First-principles data

[r²SCAN] Lu5Y11O24 (P1): longitudinal piezoelectric e constant maximised over direction = 0.07 C m⁻², piezoelectric coefficient d_33 maximized over crystal orientation = 0.3 pC/N, maximum piezoelectric strain constant in shear = 0.4 pC/N, absolute value of the hydrostatic piezoelectric charge coefficient = 0.2 pC/N, piezoelectric voltage constant g_33 maximized over crystal orientation = 2.8 mV m/N, maximum k_t² = 0.0 %
[r²SCAN] double perovskite NbHoSr₂O₆: position of the strongest infrared absorption band = 504 1/cm, intensity of the strongest IR band = 1330 km/mol, total infrared intensity = 12184 km/mol, maximum polar LO phonon wavenumber = 707 1/cm
[r²SCAN] titanium tin carbide MAX phase: phonon energy at 50% accumulation of the 77 K electrical resistivity = 17 meV
[r²SCAN + spin-orbit coupling] AgCuCdSiS4 (I-4) (remark: The undoped crystal's own electrons and holes change the coefficient by 10 μV/K or more up to 10¹⁸ per cm³ at 900 K, and the second set's often at heavier doping and lower temperature too. Those values hang on the gap, and on giving electrons and holes the same relaxation time. r2SCAN usually makes a gap too narrow. HSE06 gives these bands a gap of 2.10 eV): a-axis electrical conductivity per relaxation time σ/τ of the undoped material at 900 K = 0.0049 ×10¹⁸ per Ω m s, undoped electrical conductivity over relaxation time along the c axis at 900 K = 0.0036 ×10¹⁸ per Ω m s